Simulation summary

the gas-phase dissociation Ga(OEt)2 → Ga(OEt) + OEt was studied in CCSD(T)//ωB97X-D3(BJ) (remark: not checked against measurements; a structure keeps a stray imaginary mode), where its 0 K bond dissociation energy equals 1.57 eV.
Within PBE0-D3(BJ)/SMD//B3LYP-D4 with no outer waters, [Cu(H$_3$SiO$_4$)(H$_2$O)$_5$]⁺(aq) + H$_3$SiO$_4$⁻(aq) ⇌ [Cu(H$_3$SiO$_4$)$_2$(H$_2$O)$_4$](aq) + H$_2$O (ligand, in any protonation state: silicate) (remark: the same calculation in ωB97M-V/SMD missed its lab check; the method's mean absolute error on like measurements is 8.8 log units) is found to have a log K for binding at 25 °C of 9.1.
Within r²SCAN, an In atom (neighbours O at 2.06, 2.09, 2.22, 2.23, 2.26 and 2.26 Å; nearest metal Ga at 3.02 Å; 2.8 Å from the defect) at interstitial H (charge +1; as a hydroxyl; nearest metals Ga at 2.5 Å, Zn at 2.7 Å, Zn at 2.7 Å, In at 2.8 Å and Zn at 2.8 Å) in amorphous phase of InGaZnO$_4$ (3 K/ps quench) (remark: such values missed their lab check, which had only other elements; a learned potential made the glass) is found to have a ¹¹⁵In NQCC (C_Q) of -277 MHz and a quadrupolar asymmetry parameter η$_Q$ of 0.28.
self-diffusion along the symmetric tilt grain boundary of hcp Ru (boundary plane (10$\bar{1}$1), tilt axis [1$\bar{2}$10]) was studied in GGA-PBEsol (remark: the same calculation in r2SCAN missed its lab check), where its activation enthalpy of diffusion in the [1$\bar{2}$10] direction, including any defect formation enthalpy equals 3.69 eV and its activation enthalpy of diffusion in the [10$\bar{1}$$\bar{2}$] direction, including any defect formation enthalpy equals 4.63 eV.
The etch step (*O)SiF3 + HF(g) + HF(g) → *OH + HF(g) + SiF4(g) (HF breaking the last Si-O back bond, with a second HF as the proton's relay; once the site has reacted with 2 HF) on amorphous SiO2 with 4.1 OH per nm² (at a site where one Si atom starts bonded to F at 1.57, F at 1.57, F at 1.57, O at 1.59 Å, 1.45 nm² cell) was studied in transition-state theory on RPBE//r²SCAN+rVV10 (remark: r2SCAN+rVV10 missed its lab check on barriers; a higher saddle may lie on the way; a lower path may exist; one patch of a glass that a learned potential made; one site of one small amorphous model; the surface is metastable, as it has a lower form), where its log10 of the unimolecular rate constant in s⁻¹ at 25 °C, adsorbed state to transition state equals -15.0, its log10 of the unimolecular rate constant in s⁻¹ at 250 °C, adsorbed state to transition state equals -3.6 and its log10 of the unimolecular rate constant in s⁻¹ at 600 °C, adsorbed state to transition state equals 2.4.
The etch step SF6(g) → F (on 3 Mo) + SF5 (near the surface, with no covalent bond to it), where the SF5 is held as an anion (SF6 breaking its S-F bond) on monolayer MoS2, with one top S in 16 missing (simulation cell of 1.40 nm²) was studied in transition-state theory on RPBE//r²SCAN+rVV10 (remark: not checked against measurements), where its base-10 logarithm of the reaction rate in s⁻¹ per unoccupied site, starting from the gaseous reactant at 1 Torr and 25 °C equals -16.3, its base-10 logarithm of the reaction rate in s⁻¹ per unoccupied site, starting from the gaseous reactant at 1 Torr and 250 °C equals -7.8 and its base-10 logarithm of the reaction rate in s⁻¹ per unoccupied site, starting from the gaseous reactant at 1 Torr and 600 °C equals -3.1.
the β polymorph of Ga$_2$O$_3$ (C2/m) with 9.5×10²⁰ zirconium atoms per cm³ in place of 2.5% of its gallium atoms (periodically repeated neutral dopants, site with 6 O neighbors, r2SCAN lattice constants of the pristine host, no SOC) was studied in LAK on r²SCAN geometries (remark: not checked against measurements), where its Fermi level relative to the conduction band minimum in the rigid-band model of the undoped host with the same number of electrons equals 1.024 eV and its D(E$_F$) for rigid bands of the pure host at matched electron density equals 1.7e+21 per eV per cm³.
Within rev-vdW-DF2//r²SCAN+rVV10, the reaction Al(CH3)3(g) + H* → Al(CH3)2* + CH4(g) (exchange with a surface group; the molecule's C atom bonds to the surface group's H atom, and the rest of the molecule stays on the surface) at a surface P atom on H-covered InP(001)-2×2 (one H on each dimer, 1.39 nm² cell) (remark: not checked against measurements) is found to have an activation energy with respect to the adsorbed reactant of 0.83 eV, a relative energy of the transition state (zero = separated reactants) of -0.14 eV and a reverse barrier from the adsorbed products of 0.96 eV.
Within r²SCAN, an O atom (bonded to 2 In and 1 Ga; 3.46 Å from the defect) at interstitial H (charge +1; as a hydroxyl; nearest metals Ga at 2.4 Å, In at 2.4 Å, Ga at 2.6 Å, Ga at 2.6 Å and In at 2.8 Å) in amorphous In-Ga mixed oxide with a molar In-to-Ga ratio of 2:1 (remark: not checked against measurements; a learned potential made the glass; includes a lasting rearrangement of the glass; without the cell's charged background, about 0.2 eV higher per unit of positive charge; with the core hole its sign may differ) is found to have an initial-state ΔBE(O 1s) vs. the O mean in the defect-free film of -0.41 eV and an initial-state O 1s core-level binding energy shift relative to the same atom in the defect-free structure of 0.18 eV.
One NO molecule in amorphous Si$_{42}$C$_{10}$O$_{64}$ cell representing H-free SiOC with 9 at.% C (most stable location in one simulation box, center-to-nearest-atom distance in undisturbed glass: 2.91 Å, shortest contact: N···O 2.97 Å) was studied in PBE0-D3(BJ) on r²SCAN+rVV10 geometries (remark: not checked against measurements; the glass is a bond-switching model; the search can miss sites where the gas takes an electron or reacts), where its binding energy of the dissolved species in the host (free gas as zero, negative if bound) equals -0.30 eV.
Within r²SCAN+rVV10, an antiparallel bilayer of SnS2 with its upper layer shifted 1/6 of the cell's long diagonal from AbC CbA stacking (under a vertical pressure of 1 GPa, sites lettered from the bottom, anions in capitals, AbC AcB is at 1/3) (remark: not checked against measurements) is found to have a relative energy (enthalpy) vs. AbC AcB stacking of 77.39 meV per unit cell, a vdW gap d$_{vdW}$ (atomic plane to atomic plane) of 3.296 Å and an electrostatic potential of the top vacuum region relative to the bottom one of 2.4 mV.
the reaction SiF3N(CH3)2* → N(CH3)2* + SiF3* on Ni/Si-terminated NiSi(111) was studied in harmonic transition-state theory on rev-vdW-DF2 (remark: this method missed its lab check on barriers), where its log10 of the rate constant of the forward reaction in s⁻¹ at 200 °C equals 10.3, its log10 of the rate constant of the forward reaction in s⁻¹ at 300 °C equals 10.6, its log10 of the rate constant of the forward reaction in s⁻¹ at 400 °C equals 10.8, its log10 of the reverse rate constant in s⁻¹ at 300 °C, per site at unit coverages equals 1.9 and its log10 of the fraction of gas-phase collisions with the surface that lead to reaction at 300 °C equals -2.2.
Within rev-vdW-DF2, Ti(CH3NCH2)(N(CH3)2)Cl2 adsorbed on Si/Ti-terminated C54-TiSi2(131) (axes a < b < c) (remark: this method missed its lab check) is found to have an energy of formation from Ti(s), CH$_4$(g), NH$_3$(g), HCl(g) and H$_2$(g) of -3.13 eV.
Within LAK on r²SCAN geometries, an O atom (bonded to 2 In and 1 Zn; 2.72 Å from the defect) at an O vacancy (charge +2; the missing O was bonded to 2 In and 1 Zn; nearest metals Zn at 2.1 Å, In at 2.2 Å, In at 2.3 Å, In at 3.3 Å and Zn at 3.5 Å) in a-InGaZnO (In:Ga:Zn = 2:1:3) (remark: such values missed their lab check; a learned potential made the glass) is found to have a ¹⁷O quadrupole coupling C_Q (eQV_zz/h) of 5.41 MHz.
Within PBE0-D3(BJ)/SMD//B3LYP-D4 with no outer waters, the reaction [TaO(OH)$_3$(H$_2$O)$_2$] + CH$_2$O$_2$ ⇌ [Ta(CHO$_2$)(OH)$_4$(H$_2$O)] + H$_2$O in aqueous solution (ligand, in any protonation state: formate) (remark: not checked against measurements, and ωB97M-V/SMD's mean absolute error on binding constants is 8.1 log units) is found to have a log K at 25 °C of 5.5.
Substitutional Hf on the Al site in corundum (Al$_2$O$_3$) was studied in DD-RSH-CAM (remark: spin-orbit coupling matters here, and is left out; less sure for a partly filled d or f shell; a charge may not be stable; an unsure finite-size correction; the host's gap may be too wide; this method missed its lab check), where its (3−/5−) level relative to the valence band maximum equals 9.87 eV and its (3−/5−) level's depth below the conduction band minimum equals 0.11 eV.